Computed values

- Cr2TiV2O10 (P21/c), temperature: 300: Boltzmann equation in r²SCAN+U mean width of the phonons, as a share of their frequency, at 300 K by the Boltzmann equation in r2SCAN+U 0.99 %, share of the lattice thermal conductivity that is tunnelling between modes at 300 K by the Boltzmann equation in r2SCAN+U 4.84 %
- ordered W0.5Mo0.5O2 (I4_1md, #109), temperature: 300: Boltzmann equation in r²SCAN+U mean width of the phonons, as a share of their frequency, at 300 K by the Boltzmann equation in r2SCAN+U 0.82 %, share of the lattice thermal conductivity that is tunnelling between modes at 300 K by the Boltzmann equation in r2SCAN+U 1.59 %
- AlTiCl6 (P-31m, #162), temperature: 300, grain: 20: Boltzmann equation in r²SCAN+U+rVV10 mean width of the phonons, as a share of their frequency, at 300 K by the Boltzmann equation in r2SCAN+U 5.08 %, share of the lattice thermal conductivity that is tunnelling between modes at 300 K by the Boltzmann equation in r2SCAN+U 3.89 %
- NiPd4O5 (Ama2, #40), temperature: 300: Boltzmann equation in r²SCAN+U mean width of the phonons, as a share of their frequency, at 300 K by the Boltzmann equation in r2SCAN+U 0.49 %, share of the lattice thermal conductivity that is tunnelling between modes at 300 K by the Boltzmann equation in r2SCAN+U 1.57 %
- FeSnO3F (Amm2, #38), temperature: 300, grain: 20: Boltzmann equation in r²SCAN+U mean width of the phonons, as a share of their frequency, at 300 K by the Boltzmann equation in r2SCAN+U 1.57 %, share of the lattice thermal conductivity that is tunnelling between modes at 300 K by the Boltzmann equation in r2SCAN+U 1.88 %
- K3FeO4 (P2_12_12_1, #19), temperature: 300: Boltzmann equation in r²SCAN+U mean width of the phonons, as a share of their frequency, at 300 K by the Boltzmann equation in r2SCAN+U 19 %
- CuNiO2 (C2/m, #12), temperature: 300: Boltzmann equation in r²SCAN+U mean width of the phonons, as a share of their frequency, at 300 K by the Boltzmann equation in r2SCAN+U 1.36 %, share of the lattice thermal conductivity that is tunnelling between modes at 300 K by the Boltzmann equation in r2SCAN+U 0.67 %
- NiAs2O6 (P-31m, #162), temperature: 300: Boltzmann equation in r²SCAN+U mean width of the phonons, as a share of their frequency, at 300 K by the Boltzmann equation in r2SCAN+U 0.84 %, share of the lattice thermal conductivity that is tunnelling between modes at 300 K by the Boltzmann equation in r2SCAN+U 1.06 %
- CuZn4O5 (I-4), temperature: 300: Boltzmann equation in r²SCAN+U mean width of the phonons, as a share of their frequency, at 300 K by the Boltzmann equation in r2SCAN+U 4.10 %, share of the lattice thermal conductivity that is tunnelling between modes at 300 K by the Boltzmann equation in r2SCAN+U 9.00 %
- MgCoMnF6 (P4_2nm, #102), temperature: 300: Boltzmann equation in r²SCAN+U mean width of the phonons, as a share of their frequency, at 300 K by the Boltzmann equation in r2SCAN+U 2.30 %, share of the lattice thermal conductivity that is tunnelling between modes at 300 K by the Boltzmann equation in r2SCAN+U 9.72 %
- Co3Mn7O11 (P2_1, #4), temperature: 300: Boltzmann equation in r²SCAN+U mean width of the phonons, as a share of their frequency, at 300 K by the Boltzmann equation in r2SCAN+U 2.90 %, share of the lattice thermal conductivity that is tunnelling between modes at 300 K by the Boltzmann equation in r2SCAN+U 25.89 %
- Ni2Al2Ge2O9 (P-3c1), temperature: 300: Boltzmann equation in r²SCAN+U mean width of the phonons, as a share of their frequency, at 300 K by the Boltzmann equation in r2SCAN+U 1.12 %, share of the lattice thermal conductivity that is tunnelling between modes at 300 K by the Boltzmann equation in r2SCAN+U 4.19 %